With HISS, we obtain for an aluminum-for-boron substitution (Al_B) in Ni4CaB (P6/mmm) (1 out of 6) a N(E) within ~0.4 eV of E_F of 0.302 states/eV per atom.
With PBEsol, we obtain for ZrHfO2 (P321) a N(E) within ~0.4 eV of E_F of 0.076 states/eV per atom, a G_VRH of 130.0 GPa, a Young's modulus (Voigt–Reuss–Hill average) of 326.1 GPa, an ω_max(Γ) of the simulation cell of 550.1 1/cm, a formation energy referenced to the P-62m phases of ZrO and HfO of 0.880 meV atom⁻¹ and a Poisson's ratio from the Hill-averaged bulk and shear moduli of 0.254.
Calculations on an oxygen-for-phosphorus substitution (O_P) (6-fold site) in Fe6MgP4 (P-6m2) (1 out of 12) with PBEsol yield a N(E) within ~0.4 eV of E_F of 1.032 states/eV per atom, a spin polarization around the Fermi energy of -16.89 %, a M_tot per cell of 6.335 Bohr magnetons and a largest atomic spin magnetic moment of 1.239 Bohr magnetons.
Calculations on Ti2Sr2As2OF2 (I4/mmm) with LDA yield a N(E) within ~0.4 eV of E_F of 0.387 states/eV per atom.
With BLYP, we obtain for a neutral gallium-on-scandium antisite defect (Ga_Sc) (next to 3 C) in Ga2Sc4CN (P-3m1) (32-atom supercell) a N(E) within ~0.4 eV of E_F of 0.526 states/eV per atom.
Calculations on Si substituting for Al (7-fold site) in Mg3Ag2Al7 (R-3m) (1 in 28) with r2SCAN (remark: doubtful) yield a N(E) within ~0.4 eV of E_F of 0.314 states/eV per atom.
Calculations on an arsenic-for-germanium substitution (As_Ge) in Cu3Mg2Ge (R-3m) (1 out of 4) with vdW-DF-cx yield a N(E) within ~0.4 eV of E_F of 0.261 states/eV per atom.
Calculations on a neutral platinum-site vacancy (V_Pt) (site 1 of 2) in PtTa (Pmma) (24-atom supercell) with GAM yield a N(E) within ~0.4 eV of E_F of 0.656 states/eV per atom.
Calculations on Sc4SbTe3 (C2/m) with LDA yield a N(E) within ~0.4 eV of E_F of 0.721 states/eV per atom.
With r²SCAN+SOC, we obtain for InTi3N2 (P63/mmc) a N(E) within ~0.4 eV of E_F of 0.510 states/eV per atom.
With r²SCAN+D3(BJ), we obtain for Mo3TaSe7Cl (Amm2) (pair in the close arrangement) a N(E) within ~0.4 eV of E_F of 0.426 states/eV per atom and a defect–defect interaction energy (negative if attractive) of 0.337 eV.
With vdW-DF-C09, we obtain for Ti4La3CaO12 (Pm) a N(E) within ~0.4 eV of E_F of 0.396 states/eV per atom.
With r²SCAN+SOC, we obtain for a neutral La vacancy in La2Rh4AgSb3 (P-4m2) (30-atom cell) a N(E) within ~0.4 eV of E_F of 0.604 states/eV per atom.
With r²SCAN+SOC, we obtain for a gallium-for-tin substitution (Ga_Sn) (next to 1 Ge and 3 Sn) in Sn5Ge2Si5 (Pm) (1 out of 10) a N(E) within ~0.4 eV of E_F of 0.109 states/eV per atom.
With r2SCAN, we obtain for Zn substituting for Al (site 2 of 3) in TiCu6Al6 (C2/m) (1 in 12) a N(E) within ~0.4 eV of E_F of 0.320 states/eV per atom.
With vdW-DF-C09, we obtain for Fe2Pt3Al (Cmmm) a N(E) within ~0.4 eV of E_F of 0.706 states/eV per atom, a spin polarization around the Fermi energy of -54.73 % and a largest atomic spin magnetic moment of 2.916 Bohr magnetons.